Simulation summary

Crystal; Case; Functional; Remark; Result
2H-WS2 (P63/mmc) with I on 6.25% of the S sites (2.3×10²¹ cm⁻³); bulk layered crystal, periodic array of neutral dopants, at the undoped r2SCAN+rVV10 lattice, no spin-orbit coupling; TASK on r2SCAN+rVV10 geometries; not checked against measurements; "energy of the conduction valley at 0.25 of the way from K to H relative to the band edge (undoped host) 0.022 eV; change on doping in the energy of the conduction valley at 0.25 of the way from K to H relative to the band edge 0.333 eV"
Te-substituted 2H-MoSe2 (P63/mmc, 1% of Se replaced, N_Te = 3.2×10²⁰ cm⁻³); bulk layered crystal, periodic array of neutral dopants, at the undoped r2SCAN+rVV10 lattice, no spin-orbit coupling; LAK on r2SCAN+rVV10 geometries; not checked against measurements; "energy of the conduction valley at 0.25 of the way from K to H relative to the band edge (undoped host) 0.172 eV; change on doping in the energy of the conduction valley at 0.25 of the way from K to H relative to the band edge 0.011 eV; depth of the valence valley at K below the valence band edge (undoped host) 0.315 eV; change on doping in the depth of the valence valley at K below the valence band edge -0.005 eV"
2H-WSe2 (P63/mmc) doped on the W site to Re/(Re + W) = 12.5% (2.0×10²¹ cm⁻³); bulk layered crystal, periodic array of neutral dopants, at the undoped r2SCAN+rVV10 lattice, site symmetry mm2, no spin-orbit coupling; HSE06 on r2SCAN+rVV10 geometries; "not checked against measurements; another form is close in energy, and other methods may prefer it; its carriers are neither clearly free nor bound"; "energy of the conduction valley at 0.25 of the way from K to H relative to the band edge (undoped host) 0.259 eV; depth of the valence valley at K below the valence band edge (undoped host) 0.192 eV; change on doping in the depth of the valence valley at K below the valence band edge -0.104 eV"